Relaxed structures from a DFT study of the ligand transfer F* + Zn(CH3)2 → CH3* + ZnF(CH3), which hands CH3 to a top Ga atom (originally bonded to 5 F) on GaF3(01-12) at its fivefold site

They can include metastable forms and reference structures, such as a clean host or a free molecule. Learned potentials proposed many of the starting structures, and made any amorphous part.

A slab (C2F144Ga48H6Zn), relaxed in r2SCAN+rVV10 with the first 56 atoms held:
201
Lattice="14.2072 0 0 0.9766 14.1736 0 0 0 27.5" pbc="T T F"
F 6.819 0.623 6
F 13.922 0.623 6
F 3.511 4.167 6.001
F 10.614 4.166 6
F 7.306 7.71 6
F 14.411 7.71 6
F 3.999 11.253 6
F 11.103 11.253 6
F 2.131 0.551 7.268
F 9.235 0.551 7.268
F 4.355 1.89 7.332
F 11.459 1.89 7.331
F 5.927 4.095 7.269
F 13.031 4.095 7.268
F 1.047 5.433 7.332
F 8.151 5.433 7.331
F 2.62 7.638 7.269
F 9.723 7.638 7.268
F 4.843 8.977 7.332
F 11.947 8.977 7.331
F 6.415 11.182 7.269
F 13.519 11.181 7.269
F 1.536 12.52 7.332
F 8.639 12.52 7.331
Ga 0.254 0.226 7.605
Ga 7.357 0.226 7.605
Ga 4.05 3.77 7.606
Ga 11.153 3.77 7.605
Ga 0.742 7.313 7.606
Ga 7.846 7.313 7.605
Ga 4.538 10.857 7.605
Ga 11.642 10.857 7.605
Ga 3.792 0.278 8.02
Ga 10.896 0.278 8.02
Ga 0.484 3.821 8.02
Ga 7.588 3.821 8.02
Ga 4.28 7.365 8.02
Ga 11.384 7.365 8.02
Ga 0.973 10.908 8.02
Ga 8.076 10.908 8.02
F 7.137 2.047 8.249
F 14.241 2.047 8.249
F 2.252 3.317 8.225
F 9.355 3.317 8.225
F 3.829 5.591 8.25
F 10.933 5.591 8.249
F 6.048 6.86 8.226
F 13.151 6.86 8.225
F 7.626 9.134 8.249
F 14.729 9.134 8.25
F 2.74 10.403 8.225
F 9.844 10.403 8.225
F 4.318 12.678 8.249
F 11.421 12.678 8.249
F 6.536 13.947 8.225
F 13.639 13.947 8.225
F 4.568 3.449 9.467
F 11.676 3.439 9.459
F 1.27 6.978 9.458
F 8.363 6.988 9.463
F 5.073 10.53 9.455
F 12.12 10.582 9.534
F 1.759 14.074 9.463
F 8.853 14.083 9.468
F 3.414 0.885 9.708
F 10.524 0.856 9.717
F 7.206 4.421 9.709
F 14.318 4.421 9.711
F 3.904 7.97 9.709
F 11.007 7.956 9.709
F 7.731 11.519 9.712
F 14.804 11.537 9.695
F 1.529 9.317 10.83
F 2.963 11.522 10.815
F 5.763 0.898 10.855
F 12.878 0.874 10.85
F 1.011 2.241 10.878
F 8.11 2.248 10.875
F 2.458 4.43 10.862
F 9.558 4.431 10.852
F 4.803 5.792 10.877
F 11.913 5.772 10.851
F 6.254 7.975 10.858
F 13.365 7.957 10.851
F 8.602 9.33 10.868
F 5.299 12.882 10.866
F 10.079 11.535 10.982
F 12.408 12.856 10.97
Ga 0.467 0.461 11.212
Ga 7.569 0.47 11.221
Ga 4.262 4.015 11.217
Ga 11.363 4.006 11.208
Ga 0.959 7.555 11.201
Ga 8.064 7.557 11.215
Ga 4.759 11.103 11.199
Ga 1.221 11.094 11.428
Ga 11.876 11.083 11.38
Ga 4.026 0.481 11.474
Ga 11.127 0.467 11.487
Ga 0.714 4.015 11.479
Ga 7.818 4.021 11.478
Ga 11.617 7.54 11.473
Ga 4.513 7.568 11.475
Ga 8.317 11.109 11.483
F 2.219 0.058 11.827
F 9.311 0.068 11.844
F 3.729 2.307 11.843
F 10.829 2.304 11.819
F 6.006 3.604 11.832
F 13.114 3.597 11.828
F 0.433 5.847 11.84
F 7.518 5.847 11.833
F 2.704 7.147 11.828
F 9.803 7.121 11.822
F 4.221 9.397 11.835
F 13.667 10.62 11.812
F 6.495 10.686 11.808
F 7.996 12.942 11.836
F 11.313 9.342 11.858
F 0.951 12.916 11.853
F 0.102 1.099 12.987
F 7.178 1.121 12.983
F 10.99 4.64 12.976
F 3.89 4.655 12.988
F 0.594 8.213 12.972
F 7.679 8.181 12.984
F 4.376 11.747 12.969
F 4.55 0.138 13.238
F 11.704 0.205 13.225
F 1.253 3.665 13.236
F 8.345 3.684 13.239
F 12.159 7.124 13.211
F 5.039 7.232 13.239
F 1.85 10.721 13.16
F 8.802 10.744 13.227
F 11.677 11.59 13.193
F 2.466 1.051 14.441
F 9.558 1.113 14.434
F 13.386 4.585 14.45
F 1.571 5.98 14.427
F 2.954 8.133 14.443
F 12.472 9.408 14.377
F 6.763 11.69 14.387
F 14.01 11.7 14.416
F 4.843 2.45 14.492
F 11.982 2.462 14.463
F 6.261 4.581 14.466
F 8.624 5.988 14.481
F 10.053 8.089 14.465
F 5.347 9.537 14.489
F 9.113 13.101 14.482
Ga 1.164 7.767 14.643
Ga 4.988 11.342 14.642
F 2.09 13.098 14.576
Ga 0.666 0.741 14.68
Ga 7.771 0.718 14.667
Ga 11.574 4.245 14.663
Ga 4.463 4.251 14.676
Ga 8.248 7.79 14.678
Ga 1.516 11.317 14.939
Ga 11.876 7.759 15.042
Ga 4.272 0.685 15.091
Ga 11.357 0.703 15.074
Ga 0.971 4.243 15.085
Ga 8.071 4.225 15.099
Ga 4.76 7.771 15.094
Ga 12.17 11.226 15.078
Ga 8.552 11.315 15.08
F 10.307 10.811 15.307
F 3.326 10.876 15.333
F 11.812 13.119 15.322
F 6.119 0.273 15.376
F 13.257 0.254 15.394
F 7.592 2.386 15.444
F 2.823 3.797 15.376
F 9.927 3.798 15.364
F 4.29 5.928 15.437
F 11.429 5.907 15.427
F 6.595 7.324 15.381
F 13.77 7.328 15.399
F 8.042 9.449 15.431
F 4.801 12.996 15.433
F 0.515 2.403 15.461
F 1.04 9.472 15.453
F 3.868 1.211 16.702
F 11.083 1.317 16.688
F 0.651 4.845 16.689
F 7.718 4.786 16.711
F 11.56 8.228 16.7
F 4.342 8.342 16.692
F 1.307 11.692 16.742
F 8.095 11.864 16.674
H 13.149 9.91 16.971
C 12.682 10.908 16.956
H 13.29 11.751 17.295
H 11.802 10.821 17.59
Zn 14.901 10.268 17.897
H 14.68 8.057 19.003
H 2.161 8.629 19.053
C 1.117 8.919 19.173
H 0.957 9.293 20.183

A slab (C2F144Ga48H6Zn), relaxed in r2SCAN+rVV10 with the first 56 atoms held:
201
Lattice="14.2072 0 0 0.9766 14.1736 0 0 0 27.5" pbc="T T F"
F 6.819 0.623 6
F 13.922 0.623 6
F 3.511 4.167 6.001
F 10.614 4.166 6
F 7.306 7.71 6
F 14.411 7.71 6
F 3.999 11.253 6
F 11.103 11.253 6
F 2.131 0.551 7.268
F 9.235 0.551 7.268
F 4.355 1.89 7.332
F 11.459 1.89 7.331
F 5.927 4.095 7.269
F 13.031 4.095 7.268
F 1.047 5.433 7.332
F 8.151 5.433 7.331
F 2.62 7.638 7.269
F 9.723 7.638 7.268
F 4.843 8.977 7.332
F 11.947 8.977 7.331
F 6.415 11.182 7.269
F 13.519 11.181 7.269
F 1.536 12.52 7.332
F 8.639 12.52 7.331
Ga 0.254 0.226 7.605
Ga 7.357 0.226 7.605
Ga 4.05 3.77 7.606
Ga 11.153 3.77 7.605
Ga 0.742 7.313 7.606
Ga 7.846 7.313 7.605
Ga 4.538 10.857 7.605
Ga 11.642 10.857 7.605
Ga 3.792 0.278 8.02
Ga 10.896 0.278 8.02
Ga 0.484 3.821 8.02
Ga 7.588 3.821 8.02
Ga 4.28 7.365 8.02
Ga 11.384 7.365 8.02
Ga 0.973 10.908 8.02
Ga 8.076 10.908 8.02
F 7.137 2.047 8.249
F 14.241 2.047 8.249
F 2.252 3.317 8.225
F 9.355 3.317 8.225
F 3.829 5.591 8.25
F 10.933 5.591 8.249
F 6.048 6.86 8.226
F 13.151 6.86 8.225
F 7.626 9.134 8.249
F 14.729 9.134 8.25
F 2.74 10.403 8.225
F 9.844 10.403 8.225
F 4.318 12.678 8.249
F 11.421 12.678 8.249
F 6.536 13.947 8.225
F 13.639 13.947 8.225
F 4.575 3.44 9.461
F 11.676 3.44 9.457
F 1.213 7.039 9.539
F 8.384 6.989 9.457
F 5.067 10.538 9.462
F 12.16 10.536 9.469
F 1.75 14.067 9.459
F 8.854 14.08 9.467
F 3.415 0.881 9.709
F 10.515 0.88 9.709
F 7.209 4.425 9.708
F 14.298 4.429 9.697
F 3.917 7.97 9.707
F 11.044 7.978 9.713
F 7.705 11.516 9.708
F 14.803 11.485 9.717
F 1.004 2.229 10.83
F 2.462 4.417 10.838
F 9.561 4.428 10.847
F 6.273 7.979 10.829
F 2.95 11.514 10.842
F 5.765 0.891 10.861
F 12.863 0.89 10.854
F 8.111 2.248 10.874
F 4.835 5.773 10.856
F 11.916 5.788 10.865
F 8.615 9.339 10.865
F 10.051 11.524 10.859
F 5.295 12.88 10.872
F 12.393 12.877 10.875
F 13.388 7.987 10.995
F 1.5 9.309 10.987
Ga 0.461 0.463 11.206
Ga 7.568 0.472 11.218
Ga 4.266 4.014 11.21
Ga 11.367 4.012 11.2
Ga 8.068 7.561 11.203
Ga 4.749 11.097 11.213
Ga 11.854 11.098 11.221
Ga 0.715 3.998 11.438
Ga 0.979 7.536 11.389
Ga 4.02 0.476 11.477
Ga 11.124 0.476 11.478
Ga 7.817 4.023 11.474
Ga 4.535 7.554 11.466
Ga 11.626 7.563 11.481
Ga 1.206 11.102 11.484
Ga 8.31 11.109 11.478
F 2.21 0.062 11.829
F 9.315 0.062 11.833
F 3.732 2.306 11.834
F 10.828 2.306 11.835
F 6.011 3.601 11.834
F 13.109 3.581 11.812
F 7.538 5.853 11.833
F 2.758 7.073 11.818
F 9.815 7.14 11.813
F 4.238 9.383 11.83
F 11.313 9.392 11.85
F 6.504 10.692 11.823
F 13.596 10.698 11.843
F 0.899 12.939 11.819
F 8.016 12.938 11.842
F 0.412 5.791 11.862
F 0.086 1.11 12.975
F 7.2 1.11 12.99
F 3.881 4.644 12.986
F 10.983 4.656 12.965
F 7.71 8.206 12.969
F 11.468 11.743 12.986
F 4.397 11.754 12.976
F 11.654 0.131 13.238
F 4.558 0.157 13.24
F 1.269 3.56 13.171
F 8.346 3.682 13.231
F 5.151 7.188 13.188
F 12.134 7.193 13.242
F 0.733 8.013 13.222
F 1.783 10.838 13.217
F 8.84 10.773 13.239
F 3.105 8.169 14.326
F 11.95 2.431 14.444
F 13.36 4.537 14.434
F 1.55 5.862 14.381
F 10.066 8.129 14.419
F 5.415 9.56 14.393
F 13.845 11.745 14.421
F 2.054 13.101 14.447
F 9.57 1.03 14.475
F 2.468 1.067 14.451
F 4.828 2.47 14.503
F 6.261 4.582 14.471
F 8.677 5.983 14.462
F 12.441 9.536 14.495
F 6.767 11.695 14.48
F 9.13 13.082 14.492
Ga 11.541 4.217 14.642
Ga 0.672 0.708 14.659
Ga 7.765 0.705 14.681
Ga 4.451 4.272 14.681
Ga 8.271 7.782 14.655
Ga 4.962 11.332 14.665
Ga 12.07 11.345 14.666
Ga 0.983 4.199 14.958
Ga 4.813 7.808 15.019
Ga 11.842 7.773 15.049
Ga 4.264 0.688 15.097
Ga 11.376 0.675 15.094
Ga 8.064 4.231 15.088
Ga 1.386 7.728 15.063
Ga 1.452 11.339 15.068
Ga 8.564 11.309 15.099
F 6.645 7.3 15.337
F 0.884 9.588 15.293
F 6.119 0.265 15.382
F 13.243 0.271 15.373
F 0.516 2.4 15.426
F 7.602 2.383 15.435
F 2.808 3.813 15.421
F 9.91 3.753 15.353
F 11.391 5.867 15.447
F 4.303 5.954 15.423
F 13.605 7.188 15.447
F 8.118 9.451 15.429
F 3.328 10.871 15.363
F 10.426 10.883 15.366
F 4.785 13.015 15.419
F 11.888 13.014 15.453
F 0.498 4.757 16.633
F 4.623 8.424 16.647
F 3.894 1.241 16.707
F 11.064 1.282 16.698
F 7.747 4.807 16.701
F 11.483 8.262 16.692
F 8.234 11.853 16.72
F 1.146 11.96 16.671
C 1.778 7.484 16.969
H 2.597 8.161 17.215
H 2.096 6.483 17.26
Zn 13.706 6.279 17.403
H 0.946 7.843 17.597
H 11.613 6.002 18.721
C 12.6 6.399 18.957
H 12.495 7.445 19.239
H 13.036 5.83 19.777

A slab (C2F144Ga48H6Zn), relaxed in r2SCAN+rVV10 with the first 56 atoms held:
201
Lattice="14.2072 0 0 0.9766 14.1736 0 0 0 27.5" pbc="T T F"
F 6.819 0.623 6
F 13.922 0.623 6
F 3.511 4.167 6.001
F 10.614 4.166 6
F 7.306 7.71 6
F 14.411 7.71 6
F 3.999 11.253 6
F 11.103 11.253 6
F 2.131 0.551 7.268
F 9.235 0.551 7.268
F 4.355 1.89 7.332
F 11.459 1.89 7.331
F 5.927 4.095 7.269
F 13.031 4.095 7.268
F 1.047 5.433 7.332
F 8.151 5.433 7.331
F 2.62 7.638 7.269
F 9.723 7.638 7.268
F 4.843 8.977 7.332
F 11.947 8.977 7.331
F 6.415 11.182 7.269
F 13.519 11.181 7.269
F 1.536 12.52 7.332
F 8.639 12.52 7.331
Ga 0.254 0.226 7.605
Ga 7.357 0.226 7.605
Ga 4.05 3.77 7.606
Ga 11.153 3.77 7.605
Ga 0.742 7.313 7.606
Ga 7.846 7.313 7.605
Ga 4.538 10.857 7.605
Ga 11.642 10.857 7.605
Ga 3.792 0.278 8.02
Ga 10.896 0.278 8.02
Ga 0.484 3.821 8.02
Ga 7.588 3.821 8.02
Ga 4.28 7.365 8.02
Ga 11.384 7.365 8.02
Ga 0.973 10.908 8.02
Ga 8.076 10.908 8.02
F 7.137 2.047 8.249
F 14.241 2.047 8.249
F 2.252 3.317 8.225
F 9.355 3.317 8.225
F 3.829 5.591 8.25
F 10.933 5.591 8.249
F 6.048 6.86 8.226
F 13.151 6.86 8.225
F 7.626 9.134 8.249
F 14.729 9.134 8.25
F 2.74 10.403 8.225
F 9.844 10.403 8.225
F 4.318 12.678 8.249
F 11.421 12.678 8.249
F 6.536 13.947 8.225
F 13.639 13.947 8.225
F 4.58 3.436 9.458
F 11.675 3.444 9.463
F 1.22 7.031 9.527
F 8.376 6.99 9.46
F 5.064 10.535 9.463
F 12.16 10.539 9.468
F 1.753 14.067 9.458
F 8.855 14.079 9.466
F 3.415 0.88 9.709
F 10.515 0.881 9.708
F 7.216 4.424 9.71
F 14.303 4.422 9.703
F 3.92 7.971 9.707
F 11.037 7.976 9.711
F 7.701 11.515 9.708
F 14.804 11.491 9.715
F 1.008 2.229 10.84
F 2.465 4.41 10.84
F 6.269 7.977 10.839
F 2.949 11.512 10.848
F 5.766 0.888 10.858
F 12.866 0.891 10.852
F 8.115 2.247 10.874
F 9.568 4.432 10.862
F 4.839 5.772 10.856
F 11.914 5.788 10.867
F 8.608 9.338 10.868
F 10.047 11.529 10.856
F 5.294 12.874 10.872
F 12.394 12.88 10.872
F 13.384 7.984 10.975
F 1.503 9.313 10.958
Ga 0.463 0.461 11.205
Ga 7.57 0.471 11.215
Ga 4.271 4.01 11.202
Ga 11.375 4.015 11.212
Ga 8.066 7.559 11.209
Ga 4.748 11.093 11.214
Ga 11.851 11.102 11.22
Ga 0.72 3.999 11.45
Ga 0.977 7.539 11.362
Ga 4.022 0.471 11.475
Ga 11.125 0.478 11.476
Ga 7.823 4.022 11.477
Ga 4.531 7.551 11.469
Ga 11.621 7.567 11.481
Ga 1.203 11.097 11.483
Ga 8.308 11.109 11.477
F 2.212 0.06 11.829
F 9.316 0.064 11.834
F 3.739 2.301 11.835
F 10.833 2.306 11.835
F 6.015 3.595 11.83
F 13.117 3.587 11.831
F 7.533 5.849 11.838
F 2.756 7.07 11.807
F 9.806 7.14 11.811
F 4.238 9.38 11.841
F 11.305 9.399 11.838
F 6.501 10.691 11.826
F 13.594 10.698 11.84
F 0.903 12.937 11.821
F 8.014 12.939 11.84
F 0.422 5.795 11.863
F 0.089 1.107 12.974
F 7.199 1.112 12.987
F 3.88 4.641 12.975
F 11.016 4.648 12.988
F 7.703 8.202 12.978
F 4.388 11.744 12.981
F 11.466 11.756 12.982
F 4.563 0.137 13.235
F 11.657 0.138 13.236
F 1.256 3.563 13.194
F 8.368 3.679 13.233
F 5.13 7.193 13.203
F 12.098 7.203 13.231
F 0.75 8.047 13.173
F 1.769 10.822 13.222
F 8.839 10.773 13.237
F 2.48 1.051 14.443
F 6.281 4.58 14.42
F 1.541 5.842 14.42
F 3.063 8.133 14.356
F 13.844 11.738 14.432
F 2.062 13.088 14.438
F 9.573 1.034 14.477
F 4.865 2.445 14.467
F 11.945 2.444 14.455
F 8.66 5.987 14.482
F 10.061 8.131 14.459
F 5.386 9.551 14.471
F 12.417 9.556 14.479
F 6.756 11.688 14.456
F 9.129 13.083 14.479
Ga 4.485 4.242 14.646
F 13.383 4.525 14.583
Ga 0.68 0.691 14.651
Ga 7.769 0.704 14.674
Ga 11.55 4.235 14.682
Ga 8.268 7.791 14.667
Ga 4.953 11.339 14.67
Ga 12.057 11.35 14.665
Ga 1.006 4.17 15.004
Ga 1.296 7.727 15.029
Ga 4.782 7.789 15.034
Ga 4.276 0.683 15.088
Ga 11.382 0.682 15.091
Ga 8.07 4.228 15.085
Ga 11.866 7.773 15.081
Ga 1.444 11.337 15.07
Ga 8.554 11.315 15.095
F 13.636 7.27 15.287
F 0.904 9.579 15.338
F 6.126 0.255 15.381
F 13.247 0.263 15.363
F 0.54 2.365 15.444
F 7.601 2.379 15.429
F 2.855 3.776 15.404
F 9.91 3.766 15.38
F 4.324 5.905 15.427
F 11.373 5.894 15.441
F 6.63 7.326 15.354
F 8.1 9.465 15.433
F 3.32 10.88 15.373
F 10.41 10.904 15.375
F 4.79 13.017 15.436
F 11.887 13.022 15.448
F 3.914 1.268 16.692
F 11.073 1.274 16.702
F 7.686 4.776 16.694
F 4.491 8.288 16.688
F 11.503 8.297 16.709
F 8.194 11.874 16.705
F 1.152 11.97 16.673
F 0.726 4.613 16.762
H 2.504 6.516 16.808
C 1.743 7.303 16.931
H 0.739 7.024 17.286
H 2.159 8.135 17.49
Zn 1.638 5.526 18.304
H 2.854 4.106 19.944
C 2.008 4.789 20.023
H 1.136 4.233 20.366
H 2.245 5.573 20.74

A slab (C2F144Ga48H6Zn), relaxed in r2SCAN+rVV10 with the first 56 atoms held:
201
Lattice="14.2072 0 0 0.9766 14.1736 0 0 0 27.5" pbc="T T F"
F 6.819 0.623 6
F 13.922 0.623 6
F 3.511 4.167 6.001
F 10.614 4.166 6
F 7.306 7.71 6
F 14.411 7.71 6
F 3.999 11.253 6
F 11.103 11.253 6
F 2.131 0.551 7.268
F 9.235 0.551 7.268
F 4.355 1.89 7.332
F 11.459 1.89 7.331
F 5.927 4.095 7.269
F 13.031 4.095 7.268
F 1.047 5.433 7.332
F 8.151 5.433 7.331
F 2.62 7.638 7.269
F 9.723 7.638 7.268
F 4.843 8.977 7.332
F 11.947 8.977 7.331
F 6.415 11.182 7.269
F 13.519 11.181 7.269
F 1.536 12.52 7.332
F 8.639 12.52 7.331
Ga 0.254 0.226 7.605
Ga 7.357 0.226 7.605
Ga 4.05 3.77 7.606
Ga 11.153 3.77 7.605
Ga 0.742 7.313 7.606
Ga 7.846 7.313 7.605
Ga 4.538 10.857 7.605
Ga 11.642 10.857 7.605
Ga 3.792 0.278 8.02
Ga 10.896 0.278 8.02
Ga 0.484 3.821 8.02
Ga 7.588 3.821 8.02
Ga 4.28 7.365 8.02
Ga 11.384 7.365 8.02
Ga 0.973 10.908 8.02
Ga 8.076 10.908 8.02
F 7.137 2.047 8.249
F 14.241 2.047 8.249
F 2.252 3.317 8.225
F 9.355 3.317 8.225
F 3.829 5.591 8.25
F 10.933 5.591 8.249
F 6.048 6.86 8.226
F 13.151 6.86 8.225
F 7.626 9.134 8.249
F 14.729 9.134 8.25
F 2.74 10.403 8.225
F 9.844 10.403 8.225
F 4.318 12.678 8.249
F 11.421 12.678 8.249
F 6.536 13.947 8.225
F 13.639 13.947 8.225
F 11.676 3.436 9.454
F 4.55 3.471 9.496
F 1.212 7.049 9.546
F 8.386 6.998 9.466
F 5.067 10.532 9.459
F 12.156 10.531 9.473
F 1.748 14.063 9.455
F 8.859 14.076 9.463
F 3.4 0.885 9.698
F 10.511 0.877 9.709
F 7.226 4.436 9.706
F 14.327 4.415 9.709
F 3.932 7.957 9.715
F 10.989 8.031 9.675
F 7.704 11.518 9.707
F 14.792 11.478 9.717
F 5.768 0.883 10.84
F 12.857 0.886 10.849
F 1.006 2.229 10.845
F 9.573 4.441 10.841
F 11.902 5.793 10.808
F 2.941 11.514 10.835
F 5.291 12.868 10.841
F 8.135 2.246 10.863
F 2.474 4.426 10.924
F 4.844 5.771 10.913
F 6.286 7.992 10.863
F 13.381 8.002 10.944
F 8.616 9.345 10.874
F 10.051 11.515 10.864
F 12.383 12.874 10.888
F 1.491 9.309 10.998
Ga 0.461 0.463 11.2
Ga 7.569 0.481 11.208
Ga 11.371 4.012 11.198
Ga 8.072 7.564 11.216
Ga 4.74 11.096 11.208
Ga 11.853 11.098 11.222
Ga 4.277 4.009 11.293
Ga 4.018 0.464 11.447
Ga 0.973 7.537 11.415
Ga 11.623 7.573 11.373
Ga 11.119 0.481 11.477
Ga 0.721 3.999 11.476
Ga 7.831 4.023 11.47
Ga 4.531 7.554 11.484
Ga 1.201 11.101 11.486
Ga 8.3 11.117 11.477
F 2.209 0.046 11.818
F 9.31 0.063 11.836
F 3.73 2.274 11.835
F 10.824 2.309 11.836
F 6.048 3.561 11.816
F 13.1 3.583 11.807
F 14.582 5.799 11.847
F 7.556 5.857 11.841
F 2.753 7.078 11.836
F 9.837 7.16 11.816
F 4.227 9.391 11.822
F 6.499 10.699 11.828
F 8.017 12.946 11.839
F 15.097 12.937 11.811
F 11.327 9.379 11.864
F 13.585 10.697 11.85
F 0.075 1.092 12.965
F 7.192 1.125 12.984
F 11.007 4.67 12.968
F 7.831 8.233 13.007
F 11.441 11.711 13.001
F 4.375 11.76 12.969
F 3.983 4.562 13.093
F 12.128 7.146 13.131
F 4.578 0.068 13.187
F 11.632 0.119 13.238
F 1.209 3.566 13.217
F 8.418 3.68 13.213
F 5.184 7.263 13.193
F 0.675 8.005 13.232
F 1.764 10.841 13.224
F 8.842 10.807 13.246
F 3.07 8.224 14.312
F 4.839 2.382 14.359
F 11.965 2.426 14.426
F 6.349 4.615 14.364
F 13.335 4.59 14.437
F 1.481 5.876 14.372
F 8.736 6.039 14.384
F 5.412 9.593 14.411
F 6.746 11.743 14.44
F 13.791 11.685 14.435
F 2.032 13.082 14.441
F 2.478 1.018 14.45
F 9.57 1.061 14.472
F 9.116 13.124 14.51
Ga 0.654 0.687 14.647
Ga 11.565 4.212 14.649
Ga 7.764 0.757 14.676
Ga 8.256 7.782 14.721
F 12.303 9.508 14.682
Ga 4.942 11.353 14.659
Ga 12.018 11.377 14.694
Ga 4.577 4.223 14.858
Ga 11.928 7.652 14.869
Ga 4.288 0.692 14.99
Ga 0.964 4.221 15.042
Ga 8.083 4.276 15.047
Ga 4.762 7.828 15.023
F 10.136 8.112 14.974
Ga 11.378 0.694 15.092
Ga 1.396 7.695 15.142
Ga 1.434 11.319 15.079
Ga 8.514 11.36 15.087
F 13.215 0.223 15.348
F 4.269 6.013 15.32
F 0.878 9.581 15.303
F 6.122 0.301 15.4
F 0.503 2.334 15.425
F 7.615 2.431 15.438
F 2.789 3.734 15.38
F 9.939 3.787 15.356
F 11.378 5.922 15.435
F 6.634 7.315 15.369
F 8.097 9.486 15.406
F 3.32 10.915 15.388
F 10.376 10.94 15.417
F 4.803 13.051 15.426
F 11.857 13.041 15.472
F 13.51 7.405 15.601
F 5.011 3.772 16.599
F 7.869 4.951 16.639
F 4.595 8.463 16.643
F 3.902 1.257 16.667
F 11.063 1.305 16.694
F 0.534 4.618 16.693
F 8.16 11.868 16.716
F 1.103 11.979 16.663
C 1.811 7.369 17.011
H 2.569 6.595 17.106
H 2.192 8.293 17.441
H 0.909 7.046 17.523
Zn 3.55 3.022 17.635
H 1.335 2.987 18.742
C 2.343 3.202 19.098
H 2.367 4.221 19.48
H 2.607 2.508 19.895
